Simulation summary

| Crystal | Space group | System | Method | Remark | Result |
|---|---|---|---|---|---|
| cadmium lead tin sulfide (Cd2Pb3Sn3S8) | Pmm2 | +0.5% uniaxial strain along [100] | SOGGA | - | average volume per atom 23.1 Å^3/atom |
| lead tin zinc sulfide (PbSn2ZnS4) | P2/m | - | N12 | doubtful: it includes the strain energy of another functional's geometry | E_form -0.31 eV per atom |
| TiZr2S2Se4 | P3m1 | - | r²SCAN+D3(BJ) | - | calculated minimum vertical band gap 0.369 eV |
| MnCu4Hg5 intermetallic | P4/mmm | +2.4% biaxial strain in the (001) plane | DFT (PBEsol) | - | density of states N(E) averaged over approximately E_F ± 0.2 eV 0.374 states/eV per atom; spin polarization near the Fermi level -28.23 %; max. atomic spin moment m_s 3.687 Bohr magnetons; avg. in-plane stress (+ = tension) 0.629 GPa |
| Y3CoZn2 intermetallic | P4/mmm | at 3 GPa | DFT-LDA | doubtful: the average over energy may be far from the value at the Fermi level itself, and can even change the other way | density of states N(E) averaged over approximately E_F ± 0.2 eV 0.845 states/eV per atom |
| C4H5N3O2 | P1 | +3% uniaxial strain along [100], other dimensions held | r²SCAN+rVV10 | doubtful | average electron effective mass 2.60 m_e |
| zinc fluorozirconate | P-31c | - | SG4 | - | average volume per atom 14.4 Å^3/atom |
| NiZr2GeSi | C2/m | +1.2% biaxial strain in the (001) plane | HISS | - | calculated band gap E_g 0.00 eV |
| Co7SnAl4 intermetallic | P-3m1 | - | r2SCAN meta-GGA | doubtful | lowest ω_opt(Γ) (< 0 if imaginary) 76.16 cm-1 |
| Ti2W7 intermetallic | P-3m1 | - | PBEsol+DMFT | - | largest persistent d-electron local moment in the paramagnet 0.122 Bohr magnetons; largest instantaneous d-shell magnetic moment 1.588 Bohr magnetons; mass enhancement m*/m 1.041 |
| tin cadmium sulfide (Sn3CdS4) | P-43m | - | TASK | - | average electron effective mass 0.38 m_e |
| gadolinium bismuth oxide (Gd2BiO2) | I4/mmm | -1% biaxial strain in the (001) plane | DFT (PBEsol) | - | out-of-plane strain normal to (001) 0.699 % |